DFT results

LDA predicts that IrPTe (space group P2_13) has an elastic stiffness constant C44 of 93.69 GPa, a Hill-averaged Poisson ratio of 0.245, a polycrystalline longitudinal elastic wave velocity vl of 5.538 km s⁻¹, an aggregate shear-wave velocity VS of 3.218 km s⁻¹ and a Debye temperature (elastic) of 406.9 K.